First-principles data

In₄Ga₃AlP₈ [Pm, no. 6], neutral vacant P site (site 4 of 8), pure-element reservoirs, 32-atom supercell by MS1 (remark: doubtful: it includes the strain energy of another functional's geometry) → energy of formation 2.64 eV
CdZn3S2Te2 [Pm], neutral Te-on-Cd antisite, 32-atom cell, from the pure elements by PET-OMAD-S (machine-learned potential) → energy of formation 2.33 eV
Pd7InSb2As2 [C2/m], neutral As-on-Pd antisite (12-fold site), 48-atom cell, from the pure elements by r2SCAN+D3(BJ) (remark: doubtful: it includes the strain energy of another functional's geometry) → energy of formation 1.51 eV
HgZn₇S₄Te₄ [P3m1, no. 156], neutral vacant S site (site 4 of 4), pure-element reservoirs, 48-atom supercell by HSE06 (remark: doubtful: it includes the strain energy of another functional's geometry) → energy of formation 3.76 eV
Hf₂Cu₃Ga [Fmmm, no. 69], neutral vacant Hf site (next to 8 Cu, 4 Ga and 2 Hf), pure-element reservoirs, 36-atom supercell by r2SCAN → energy of formation 2.58 eV
Sb₃O₄Cl [P2/c, no. 13], neutral vacant O site (2-fold site), pure-element reservoirs, 32-atom supercell by PBEsol → energy of formation 3.25 eV
Zr₃N₄ [R3̄m, no. 166], neutral vacant Zr site (6-fold site), 28-atom supercell, N-rich conditions by PET-OMat-S (machine-learned potential) → energy of formation 5.83 eV
NbCoNiAl [F4̄3m, no. 216], neutral Al-on-Ni antisite, pure-element reservoirs, 32-atom supercell by PBEsol → energy of formation 0.56 eV
Mg₂LaAg [F4̄3m, no. 216], neutral vacant Ag site, pure-element reservoirs, 64-atom supercell by PET-MAD-S 1.6 (machine-learned potential) → energy of formation 1.06 eV
Sb₄O₅Br₂ [P2₁/c, no. 14], neutral H interstitial defect, pure-element reservoirs, 44-atom supercell by HSE06 (remark: doubtful: it includes the strain energy of another functional's geometry) → energy of formation 1.74 eV
Zr₃Co₂Cu₃ [P31m, no. 157], neutral Cu-on-Zr antisite, pure-element reservoirs, 24-atom supercell by PBEsol → energy of formation 1.64 eV
MgPt2In [I4/mmm], neutral Pt-on-Mg antisite, 32-atom cell, from the pure elements by optB88-vdW (remark: doubtful: it includes the strain energy of another functional's geometry) → energy of formation 1.05 eV
MgSc₄Cu₅ [P4/mmm, no. 123], neutral vacant Mg site, pure-element reservoirs, 40-atom supercell by PET-OMat-S (machine-learned potential) → energy of formation 1.80 eV
MgScAlO₄ [Imma, no. 74], neutral Sc-on-Al antisite, pure-element reservoirs, 28-atom supercell by r2SCAN → energy of formation -0.91 eV
SrPd₆Si₄ [P6̄m2, no. 187], neutral O interstitial defect, pure-element reservoirs, 33-atom supercell by BEEF-vdW (remark: doubtful: it includes the strain energy of another functional's geometry) → energy of formation -1.78 eV
Zr₃TaSe₇Te [Cm, no. 8], neutral Te self-interstitial, pure-element reservoirs, 36-atom supercell by rVV10 → energy of formation 2.72 eV
AgCN₄H₄ [P1̄, no. 2], neutral N-on-Ag antisite, pure-element reservoirs, 40-atom supercell by rVV10 → energy of formation 3.70 eV
Sr₂ScRuO₆ [R3̄, no. 148], neutral O self-interstitial, pure-element reservoirs, 30-atom supercell by HSE06 (remark: not the ground state; doubtful: it includes the strain energy of another functional's geometry) → energy of formation 1.56 eV
Zr₅C₄N [Immm, no. 71], neutral vacant C site (site 2 of 2), pure-element reservoirs, 30-atom supercell by OFR2 (remark: doubtful: it includes the strain energy of another functional's geometry) → energy of formation 1.57 eV
Ca₂Pd₃AgSb₄ [P4̄m2, no. 115], neutral vacant Sb site (site 1 of 3), pure-element reservoirs, 30-atom supercell by r2SCAN+SOC (remark: doubtful: it includes the strain energy of another functional's geometry) → energy of formation 0.85 eV
BaLaTe2 [P63/mmc], neutral Ba vacancy, 32-atom cell, from the pure elements by r2SCAN → energy of formation 1.93 eV
Mn2V2O7 [P-1], neutral V-on-Mn antisite, 66-atom cell, from the pure elements by r2SCAN+rVV10 (remark: doubtful: it includes the strain energy of another functional's geometry) → energy of formation -0.74 eV
TaIrCoAl [R3m], neutral Ir vacancy, 32-atom cell, from the pure elements by r2SCAN (remark: doubtful: it includes the strain energy of another functional's geometry) → energy of formation 3.80 eV
In₂CuAu₃Sn₃ [P3m1, no. 156], neutral vacant In site (4-fold site), pure-element reservoirs, 36-atom supercell by r2SCAN+SOC (remark: doubtful: it includes the strain energy of another functional's geometry) → energy of formation 0.82 eV